Computed values

[LDA] CdSnS2 (P4mm), at 2 GPa (remark: doubtful): density of states within about 0.2 eV of the Fermi level = 0.240 states/eV per atom
[TPSS] Ge₅Sn (I4̄m2, no. 119) (remark: doubtful): density of states within about 0.2 eV of the Fermi level = 0.037 states/eV per atom